DFT results

When Hf<sub>2</sub>ZnAl in Pmmm, orthorhombic is calculated with HSE06 hybrid DFT, the shear sound speed (polycrystalline) is 2.237 km s⁻¹ and the Debye temperature from elastic constants is 281.3 K.
We ran vdW-DF2 on Mn<sub>3</sub>PdNi<sub>4</sub> in I4/mmm, tetragonal and found that its mean density of states in a window of roughly ±0.2 eV centred on E<sub>F</sub> is 1.124 states/eV per atom, its electron spin polarization in an energy window around E<sub>F</sub> is 7.59 % and its maximum local spin moment is 3.273 Bohr magnetons.
We ran DFT (PBEsol) on Zn4SiGeO8 in C2/m and found that its median optical excitation energy is 9.686 eV.
When Zr5Sn4 in P63/mcm is calculated with r2SCAN meta-GGA, the mean density of states in a window of roughly ±0.4 eV centred on E<sub>F</sub> is 0.522 states/eV per atom.
When In<sub>5</sub>GaAs<sub>3</sub>Sb<sub>3</sub> in P3m1, trigonal is calculated with MACE-MPA-0 (machine-learned potential), the lowest zone-center optical phonon frequency (negative if imaginary) is 23.39 cm⁻¹.
When Hg<sub>2</sub>ZnTe<sub>3</sub> in P-3m1, trigonal is calculated with HISS (remark: doubtful), the mean density of states in a window of roughly ±0.2 eV centred on E<sub>F</sub> is 0.442 states/eV per atom.
When LaCuSe<sub>3</sub> in R-3c, rhombohedral is calculated with LAK (remark: doubtful: it includes the strain energy of another functional's geometry), the formation enthalpy is -1.1 eV atom⁻¹.
When Fe<sub>3</sub>Cd in Pm-3n, cubic is calculated with DFT-LDA, the total magnetic moment per atom is 1.8 μB/atom.
We ran r2SCAN meta-GGA on HgZn<sub>2</sub>S<sub>2</sub>Se in R3m, rhombohedral and found that its hole effective mass (harmonic mean over directions) is 0.252 m0.
When Pt3Ir2CuAl6 in Cmmm is calculated with PET-OMat-S (machine-learned potential), the formation enthalpy is -0.8 eV atom⁻¹.
When Ga<sub>2</sub>Sb<sub>2</sub>Se<sub>3</sub>Te<sub>3</sub> in P2/m, monoclinic is calculated with rVV10, the lowest zone-center optical phonon frequency (negative if imaginary) is -51.31 cm⁻¹.
We ran PET-OMat-S (machine-learned potential) on Ti<sub>2</sub>Ru<sub>4</sub>Ni<sub>2</sub>Al<sub>3</sub>Si in I4mm, tetragonal (-3% biaxial strain in the (001) plane) and found that its V/N is 13 A^3/atom.